Computed values

Calculations on Bi2MgO6 (P321) with r2SCAN yield a bulk elastic modulus of 122 GPa.
With r2SCAN, we obtain for AlTi4N5 (P3m1) a bulk elastic modulus of 273 GPa.
Calculations on Li2SnO3 (C2/m) with r2SCAN+rVV10 yield a bulk elastic modulus of 103 GPa.
Calculations on Hf5VC6 (C2/m) with r2SCAN yield a bulk elastic modulus of 251 GPa.